1. Si(110)–V3Sn interface: r2SCAN with HSE06 band edges (remark: this method failed its lab check) n-type barrier height 0.32 eV, p-type barrier height 0.80 eV